First-principles data

Formula	Space group	Case	Method	Result
CsPbSnCl₅	Fmmm	-	PBE	volume 32.6 Å³ per atom
GeSi₂N₄	R3m	-3% uniaxial strain parallel to [0001]	PBE	average Poisson strain 0.391 %